Simulation summary

When the cubic KTaO₃(110)/orthorhombic LaGaO₃(100) heterointerface is calculated with r2SCAN+rVV10 with HSE06 band edges, the ΔE_v (KTaO₃ relative to LaGaO₃) is -0.0730 eV and the ΔE_c (KTaO₃ relative to LaGaO₃) is -2.15 eV.
When P63mc InN(10-10) on F-43m BN(110) is calculated with r2SCAN+rVV10 with HSE06 band edges, the ΔE_v (InN relative to BN) is 0.807 eV and the ΔE_c (InN relative to BN) is -4.30 eV.
When F-43m BP(110) on Pa-3 SrN2O6(110) is calculated with r2SCAN+rVV10 with HSE06 band edges, the ΔE_v (BP relative to SrN₂O₆) is 4.23 eV and the ΔE_c (BP relative to SrN₂O₆) is 0.403 eV.
We ran r2SCAN+rVV10 with HSE06 band edges on the cubic CsF(110)/cubic InAs(110) heterointerface, lattice match 3 and found that its ΔE_v (CsF relative to InAs) is -4.74 eV and its ΔE_c (CsF relative to InAs) is 2.32 eV.